We ran transition-state theory on PBEsol with r2SCAN+rVV10's prefactor on a single Pt adatom at a close-packed step of Cu(100) (remark: the same calculation in r2SCAN+rVV10 missed its lab check on barriers) and found that its per-path rate constant for interlayer hopping down the step at 25 °C is 4.1e-15 s⁻¹, its per-path rate constant for interlayer hopping down the step at 100 °C is 1e-09 s⁻¹, its per-path rate constant for interlayer hopping down the step at 250 °C is 0.0014 s⁻¹ and its per-path rate constant for interlayer hopping down the step at 400 °C is 3.5 s⁻¹. We ran transition-state theory on PBEsol with r2SCAN+rVV10's prefactor on a single Ru adatom at a close-packed step of Mo(110) (remark: the same calculation in r2SCAN+rVV10 missed its lab check on barriers) and found that its per-path rate constant for interlayer hopping down the step at 25 °C is 2e-12 s⁻¹, its per-path rate constant for interlayer hopping down the step at 100 °C is 1.4e-07 s⁻¹, its per-path rate constant for interlayer hopping down the step at 250 °C is 0.045 s⁻¹ and its per-path rate constant for interlayer hopping down the step at 400 °C is 52 s⁻¹. We ran transition-state theory on r2SCAN+rVV10 on a single Ir adatom at a step running parallel to the close-packed rows of Ir(100) (remark: this method missed its lab check on barriers) and found that its per-path rate constant for interlayer hopping down the step at 25 °C is 1.7e-13 s⁻¹, its per-path rate constant for interlayer hopping down the step at 100 °C is 1.9e-08 s⁻¹, its per-path rate constant for interlayer hopping down the step at 250 °C is 0.011 s⁻¹ and its per-path rate constant for interlayer hopping down the step at 400 °C is 17 s⁻¹. We ran transition-state theory on r2SCAN+rVV10 with PBEsol's prefactor on a single Ir adatom at a close-packed step of Ta(110) (remark: this method missed its lab check on barriers; the program warned about an electronic state; the slab's magnetism may be an artefact) and found that its per-path rate constant for interlayer hopping down the step at 25 °C is 3.3e-20 s⁻¹, its per-path rate constant for interlayer hopping down the step at 100 °C is 7.3e-14 s⁻¹, its per-path rate constant for interlayer hopping down the step at 250 °C is 1.3e-06 s⁻¹ and its per-path rate constant for interlayer hopping down the step at 400 °C is 0.013 s⁻¹. When Rh/Rh(111), single adatom at an A-type step with alternating Rh and Sn edge atoms is calculated with transition-state theory on RPBE with PBEsol's prefactor (remark: the same calculation in r2SCAN+rVV10 missed its lab check on barriers; the added element's arrangement is assumed), the per-path rate constant for interlayer hopping down the step at 25 °C is 0.45 s⁻¹, the per-path rate constant for interlayer hopping down the step at 100 °C is 160 s⁻¹, the per-path rate constant for interlayer hopping down the step at 250 °C is 140000 s⁻¹ and the per-path rate constant for interlayer hopping down the step at 400 °C is 5.6e+06 s⁻¹. When Al/Al(111), single adatom at an A-type step with alternating Al and Si edge atoms is calculated with transition-state theory on PBEsol with r2SCAN+rVV10's prefactor (remark: the same calculation in r2SCAN+rVV10 missed its lab check on barriers; the adatom is metastable, as it's lower once it enters or rearranges the surface; the added element's arrangement is assumed), the per-path rate constant for interlayer hopping down the step at 25 °C is 7.1e+06 s⁻¹, the per-path rate constant for interlayer hopping down the step at 100 °C is 1.2e+08 s⁻¹, the per-path rate constant for interlayer hopping down the step at 250 °C is 2.8e+09 s⁻¹ and the per-path rate constant for interlayer hopping down the step at 400 °C is 1.6e+10 s⁻¹. We ran transition-state theory on r2SCAN+rVV10 on an isolated Cu atom adsorbed at the B-type ledge of Au(111) (triangular microfacet geometry) (remark: this method missed its lab check on barriers) and found that its per-path rate constant for interlayer hopping down the step at 25 °C is 160000 s⁻¹, its per-path rate constant for interlayer hopping down the step at 100 °C is 4.5e+06 s⁻¹, its per-path rate constant for interlayer hopping down the step at 250 °C is 2.1e+08 s⁻¹ and its per-path rate constant for interlayer hopping down the step at 400 °C is 1.7e+09 s⁻¹. When Ru adatom on Ru(0001) at a B step with a triangular microfacet and Ag at every third edge site is calculated with transition-state theory on PBEsol (remark: the same calculation in r2SCAN+rVV10 missed its lab check on barriers; the adatom is metastable, as it's lower once it enters or rearranges the surface; functionals disagree on its spin; the added element's arrangement is assumed), the per-path rate constant for interlayer hopping down the step at 25 °C is 7.4e-06 s⁻¹, the per-path rate constant for interlayer hopping down the step at 100 °C is 0.026 s⁻¹, the per-path rate constant for interlayer hopping down the step at 250 °C is 280 s⁻¹ and the per-path rate constant for interlayer hopping down the step at 400 °C is 49000 s⁻¹. When a single Ni adatom at an A step (with a square microfacet) of Co(0001) is calculated with transition-state theory on r2SCAN+rVV10 with RPBE's prefactor (remark: this method missed its lab check on barriers), the per-path rate constant for interlayer hopping down the step at 25 °C is 4.0 s⁻¹, the per-path rate constant for interlayer hopping down the step at 100 °C is 960 s⁻¹, the per-path rate constant for interlayer hopping down the step at 250 °C is 500000 s⁻¹ and the per-path rate constant for interlayer hopping down the step at 400 °C is 1.6e+07 s⁻¹.